DD-r2SCAN gives a substitutional gold impurity at the indium site in bixbyite indium sesquioxide (on the In site with 6 O neighbours at a mean 2.19 Å, net spin 1 μB at charge +1 and 0 μB at charge 0, in a metastable form at charge +1) (remark: one charge is never the lowest (negative U); the host also self-traps holes; such values missed their lab check) a vertical transition energy for radiative hole capture, initial charge state 0 of 0.59 eV and a vertical excitation energy from the VBM to the defect level, initial charge state +1 of 2.60 eV. PBEsol on HSE06+D3(BJ) geometries predicts that an O vacancy (charge +2; 3.2 Å into the amorphous HfO2 from the interface; nearest its centre are Hf at 2.1 Å, Hf at 2.2 Å and O at 2.2 Å) in a stack of non-crystalline HfO$_{2}$ on top of a single WS$_{2}$ monolayer (remark: atoms' shifts narrowly missed their lab check; one small model of the interface) has an initial-state contribution to the defect-induced O 1s binding-energy shift ΔE$_{B}$ of an individual atom 3.3 Å from the defect center (algebraically higher of 2 distinct shifts at that distance) of 0.42 eV, an initial-state O 1s binding energy shift due to the defect, for a single atom 3.4 Å from the defect centre of 0.42 eV, an initial-state Hf 4f binding energy shift due to the defect, for a single atom 3.5 Å from the defect centre of 0.39 eV and an initial-state O 1s binding energy shift due to the defect, for a single atom 3.6 Å from the defect centre of 0.25 eV. r2SCAN+rVV10 gives 6-atom manganese cluster on the (111) surface of aluminum (lowest flat-lying form) a shortest intracluster Mn–Mn distance of 2.62 Å, a shortest interatomic distance to Al in the surface of 2.60 Å, a Hirshfeld-partitioned net spin moment on the supported cluster of 0.5 μ_B and an energy to detach the cluster from the support with its shape held frozen (positive if bound) of 10.11 eV. r2SCAN-D4/SMD//B3LYP-D4 gives the aqueous cleavage of the Ge-Ge bond of Ge(OGeH3)(GeH3)2-GeH3 (a cluster model of germanium under its native oxide) by F⁻ (3 further explicit waters, etchant at 1 mol/L, direct path with no adduct) (remark: this method missed its lab check; no saddle was found, so a constrained structure stands in for it) a ΔG‡ of the first step (concerted Ge–F formation and Ge–Ge cleavage) measured from the separated reactants at 25 °C of 118.8 kJ/mol. HSE06-D3(BJ)//r2SCAN+rVV10 predicts that the reaction NH* → N* + H* (decomposition of an adsorbed fragment; the group's H moves to a surface Ge atom that is two bonds from its site) bridging the two atoms of one dimer (Ge and Ge) on otherwise clean Ge(001)-2×1 (2.56 nm² cell) (remark: not checked against measurements; a state with two lone dangling bonds may have a lower, spin-polarized form; other bonds change too; the surface rearranged as it relaxed) has an E$_{rxn}$ of 0.74 eV. DFT-r2SCAN predicts that a Ga atom (bonded to 4 O; 3.75 Å from the defect) at interstitial H (charge +1; as a hydroxyl; nearest metals In at 2.6 Å, Zn at 2.7 Å, In at 2.8 Å, Zn at 2.9 Å and In at 3.0 Å) in amorphous 1:2:1 indium-gallium-zinc oxide (remark: such values missed their lab check; a learned potential made the glass) has a quadrupole interaction constant C_Q of the ⁷¹Ga nucleus of 19.6 MHz and an EFG tensor asymmetry of 0.59. rev-vdW-DF2 gives NiCl$_{2}$* dissociation to NiCl* and Cl* on the Ni/Si-terminated NiSi(111) surface at a preadsorbed CH$_{3}$ coverage of 5.2 nm⁻² (1.16 nm² cell) (remark: this method missed its lab check on clean surfaces' barriers; the barrier may be too high, as the path starts above the reactants' lowest state; the layer rearranges into a higher form than its reference, and a lower one may exist) an E$_{a}$,rev (from separately adsorbed products) of 0.81 eV, an apparent activation barrier, referenced to the gas-phase reactant of -2.59 eV and a difference in gas-referenced transition-state energy between the covered and clean surfaces (covered − clean) of 1.36 eV. PBE0-D3(BJ)/SMD//B3LYP-D4 predicts that the aqueous cleavage of the Si-Ge bond of Si(OH)-Ge at a corner of a ten-atom cage cut from silicon and capped with H, as on a (111) face, with Si elsewhere (a cluster model of SiGe) by OH⁻ (3 further explicit waters, etchant at 1 mol/L, direct path with no adduct) (remark: this method missed its lab check; ωB97M-V's barriers for Ge and SiGe are far above those from measured etch rates) has a Gibbs energy of activation at 25 °C taken as the largest increase from the reactants or any preceding minimum of 68.3 kJ/mol and a log10 of the reaction rate per bond in 1/s from the Eyring equation at 25 °C with 1 M etchant of 0.8. ωB97X-D3(BJ) gives the bimolecular oxidative-addition reaction between Ru(CH$_{2}$CHCH$_{2}$)$_{2}$(g) and CH$_{3}$CH$_{2}$I(g) producing Ru(CH$_{2}$CHCH$_{2}$)$_{2}$(C$_{2}$H$_{5}$)I(g) (remark: the path may end in a higher isomer of the product) a distance in the product between the formerly bonded C and I atoms of 4.36 Å, a Mayer bond index for the cleaved C-I bond in the product of 0.03, a distance between the newly bonded Ru and C atoms in the product of 2.06 Å, a Mayer bond order between the newly bonded Ru and C atoms in the product of 0.94, a distance between the newly bonded Ru and I atoms in the product of 2.72 Å and a Mayer bond order between the newly bonded Ru and I atoms in the product of 0.83. r2SCAN ΔSCF on HSE06 geometries predicts that a Ga atom (bonded to 4 O at 1.84 to 1.90 Å; 2.0 Å from the defect's centre; 1.8 Å into the amorphous InGa3Zn2O8 from the interface) at C on O's site with added H (charge +7; 2.9 Å into the amorphous InGa3Zn2O8 from the interface) in a stack of amorphous HfO2 on amorphous InGa3Zn2O8 (remark: atoms' shifts narrowly missed their lab check; one small model of the interface; includes a wider rearrangement of the stack; an unsure alignment; atoms move off their sites) has a defect-induced shift in the Ga 2p binding energy of the same atom of 1.58 eV. r2SCAN on HSE06 geometries predicts that a substitutional iridium impurity at the titanium site in tetragonal strontium titanium oxide (#140) (charge 0, spin 1/2, about C1 symmetry, nucleus: Ir with 6 O at 1.95 to 2.01 Å, part of the defect and with the most spin) (remark: transition-metal guests' couplings missed their lab check; some of the distortion may be the host's own; the orbital term is left out, and may be large; the isotropic part lacks core polarization; in a test radical the isotropic part was over 25% off the all-electron value) has an anisotropic ¹⁹³Ir hyperfine constant b (A∥ = a + 2b) of -18.1 MHz. DFT-r2SCAN predicts that a Ga dangling bond (backed by two As and one O) near the interface of Al2O3 on cation-terminated In0.5Ga0.5As(001) (0.5 Å into the In0.5Ga0.5As from interface 2, the lower cation-terminated (001) face of In0.5Ga0.5As against Al2O3, total charge 0, reaction: Ga-H → bare Ga + H on a nearby anion) (remark: one path at one site in one model; not checked against measurements) has a barrier for the forward reaction of 1.13 eV. r2SCAN + T-matrix and Boltzmann transport gives a substitutional antimony impurity at the zinc site in wurtzite zinc(II) oxide (charge +2, 1 unpaired electron, no free-carrier scattering, 1e20 defects/cm³) (remark: this method missed its lab check on dopants that give free carriers; the defect's scattering is probably a little low; leaves out scattering by the defect's spin or reorientation; the longest shear waves are probably too slow) a mode-averaged phonon-defect scattering rate at 0.5 THz with only the interatomic force constants (IFCs) perturbed of 3.3 ns⁻¹ and a mode-averaged phonon-defect scattering rate at 1 THz with only the interatomic force constants (IFCs) perturbed of 79 ns⁻¹. r2SCAN on HSE06 geometries gives Ca on Hf's site next to W on Hf's site in monoclinic HfO2 (P21/c) (charge +1, spin 1/2, about C1 symmetry, nucleus: O with 3 Hf at 2.04 to 2.16 Å, 2.61 Å from the atom with the most spin) (remark: this charge is never the stable one) a ¹⁷O nuclear quadrupole coupling e²Qq/h of -2.01 MHz and a Voronoi spin population of the atom of 0.121 electrons. r2SCAN+rVV10 gives the reaction C=C + NH3 → C(NH2)-CH of one molecule with one C=C bond in a-C:H (36 at.% H, C$_{96}$H$_{54}$) (at one 1.34 Å bond picked as typical, with the attacked C bonded to 1 H and 2 C, and the double bond's other C to 3 C at angles of 117° and 126° to the bond) (remark: this method missed its lab check on reaction energies; the glass is a bond-switching model) a Gibbs free energy of reaction at 25 °C with each gas at 1 bar of 1.99 eV, a Gibbs free energy of reaction at 400 °C with each gas at 1 bar of 2.68 eV and a Gibbs free energy of reaction at 900 °C with each gas at 1 bar of 3.58 eV. BEEF-vdW on rescaled rev-vdW-DF2 geometries gives interstitial F in the subsurface of Co/Si-terminated CoSi(100) (the most weakly bound atom of an adsorbed layer of 5.1 F atoms/nm² (4 per cell), with the others left on the surface, most stable site 2.15 to 4.3 Å deep) (remark: the same calculation in rev-vdW-DF2 missed its lab check on pure metals; metastable, as a structure with a displaced host atom lies lower) an energy relative to adsorbed F of 5.66 eV. HISS predicts that one H₂O impurity, intact or dissociated to a hydroxyl pair, in a-Ga-Zn-O (Ga:Zn = 5:1) (at a site beside a void where it rests at charge 0 as a whole molecule, with O bonded to Ga at 2.05 Å, Fermi level at the conduction band minimum, against water vapour) (remark: a learned potential made the glass; not checked against measurements, and a related check on crystals missed; without dispersion; one site in one model; includes a lasting rearrangement of the glass) has an E$_{f}$ (q = 0) of -0.55 eV. r2SCAN+rVV10 gives Y,Nb co-doped antipolar orthorhombic Pbca HfO$_{2}$ with 6.25% Y and 6.25% Nb on the cation sites (clamped to the polar phase's (001) plane at +2% biaxial strain, in its own lowest orientation, one quasi-random Hf28Y2Nb2O64 cell) a unit-cell volume per cation site of 33.78 Å^3 and a mean biaxial stress (tension positive) of 7.8 GPa. DFT-r2SCAN predicts that an O atom (bonded to 2 Ga and 1 Zn; 2.80 Å from the defect) at an O vacancy (charge +2; the missing O was bonded to 3 Ga and 1 Zn; nearest metals Ga at 2.4 Å, Ga at 2.4 Å, Ga at 2.5 Å, Zn at 2.7 Å and Zn at 3.0 Å) in amorphous GaZnO_x (Ga/Zn = 2/1) (remark: such values missed their lab check; a learned potential made the glass; includes a lasting rearrangement of the glass) has a ¹⁷O quadrupolar coupling constant C_Q of 7.02 MHz and an EFG tensor asymmetry of 0.30. DD-r2SCAN gives hydrogen in an interstitial position paired with an arsenic vacancy in zinc-blende gallium(III) arsenide (#216) (net spin 0 μB at charge +2 and 1 μB at charge +1, in a metastable form at charge +1) (remark: one charge is never the lowest (negative U); from an extrapolated curve; such barriers missed their lab check, and real ones can be far lower) a ΔE$_{b}$ for hole capture, q = +1 (classical, from potential energy curves along the configuration coordinate) of 0.02 eV. transition-state theory on HSE06-D3(BJ)//r2SCAN+rVV10 gives the etch step (*N)(*O)2SiF + HF(g) → (*N)(*O)SiF2 + *OH (HF breaking the Si-O back bond) on NH$_{2}$/OH/NH-terminated a-Si$_{2}$N$_{2}$O (1.7, 3.4 and 3.4 groups/nm², respectively) (at the Si that starts bonded to F at 1.59, O at 1.62, O at 1.62 and N at 1.70 Å, whose 1.62 Å bond breaks, 1.18 nm² cell) (remark: r2SCAN+rVV10 missed its lab check on barriers; a higher saddle may lie on the way; its edge-sharing tetrahedra may be unusually reactive; one patch of a glass that a learned potential made; one site of one small amorphous model; the surface is metastable, as it has a lower form) a log10 of the forward rate per vacant site (s⁻¹) from the gas at a reactant partial pressure of 1 Torr and 250 °C of -1.8, a log10 of the forward rate per vacant site (s⁻¹) from the gas at a reactant partial pressure of 1 Torr and 600 °C of 0.0, a log base 10 of the per-second reaction rate constant of the adsorbed species at 25 °C of -7.1, a log base 10 of the per-second reaction rate constant of the adsorbed species at 250 °C of 1.4 and a log base 10 of the per-second reaction rate constant of the adsorbed species at 600 °C of 6.0. LAK with a full core hole on r2SCAN geometries predicts that an O atom (neighbours Ga at 1.84 Å (which has 4 O), Zn at 1.90 Å (3 O), Zn at 1.95 Å (4 O); 2.86 Å from the defect) at an O vacancy (charge 0; the missing O was bonded to 4 Zn; nearest metals Zn at 1.6 Å, Zn at 1.7 Å, Zn at 1.7 Å, Zn at 2.0 Å and Zn at 3.1 Å) in amorphous GaZnO_x (Ga/Zn = 1/5) (1 eV broadening, energy scale calibrated to ZnO's measured peak) (remark: not checked against measurements; a learned potential made the glass) has an O K-edge XANES peak height (absolute cross section, peak 1 of 3) of 0.74 Mb, an oxygen K-edge photoabsorption cross section at peak 2 of 3 of 0.97 Mb and an oxygen K-edge X-ray absorption cross section at peak 3 of 3 of 0.51 Mb. LC-ωPBE-D3(BJ)/SMD//B3LYP-D4 gives aqueous-phase scission of the zirconium–oxygen bond in Zr(OH)$_{3}$-OZr(OH)$_{3}$ (a molecular model for ZrO$_{2}$) by the HF$_{2}$⁻ ion (1 further explicit water, etchant at 1 mol/L, a path on which the metal first binds the new group) (remark: this method missed its lab check; the change with temperature is unreliable; the metal has fewer neighbors than in many solids, so may react far more easily than its film; the metal may hold too few waters; with so few waters the barrier may be far off; ωB97M-V's barriers on metals are below measured ones; forms with a further bridge, which can be much lower, were left out) a log10 of the reaction rate per bond in 1/s from the Eyring equation at 80 °C with 1 M etchant of 4.3. r2SCAN with semicore states gives an O atom (bonded to 4 Zn at 1.95 to 2.06 Å) in amorphous GaZnO_x (Ga/Zn = 1/1) (defect-free, quenched sample 7) (remark: such values missed their lab check; a learned potential made the glass) a ¹⁷O quadrupolar coupling constant C_Q of -1.39 MHz.